At the LDA on r2SCAN+rVV10 geometries level, an M-phase (P21/c) ZrO2 (001) film with 6 layers of metal ions and vacuum on both sides (2 H2O adsorbed on each surface per 27 Å² cell) (remark: the same calculation in r2SCAN+rVV10 missed its lab check) shows a surface energy γ (mean of both faces, relative to the crystal and free H2O at 0 K) of -0.39 J/m2 and a [E(slab + n H2O) − E(bare slab) − n E(H2O)]/n of -1.866 eV. According to PBEsol on r2SCAN+rVV10 geometries, an M-phase (P21/c) HfO2 (111) film with 5 layers of metal ions and vacuum on both sides (3 HCl adsorbed on each surface per 49 Å² cell) (remark: not checked against measurements) has a surface energy γ (mean of both faces, relative to the crystal and free HCl at 0 K) of 0.09 J/m2, a relative energy (references: bulk monoclinic P21/c and free HCl, 0 K) of 28.6 meV per cation and a [E(slab + n HCl) − E(bare slab) − n E(HCl)]/n of -1.321 eV. At the r2SCAN on r2SCAN+rVV10 geometries level, an M-phase (P21/c) Hf0.5Zr0.5O2 (-111) film with 10 layers of metal ions and vacuum on both sides (alternating Hf/Zr atomic layers, clean surfaces) (remark: not checked against measurements) shows a surface energy γ (mean of both faces) of 1.19 J/m2, an energy measured from that of the bulk P21/c monoclinic structure of 163.7 meV per cation and a size of the vacuum-level shift from one face to the other of 0.05 eV.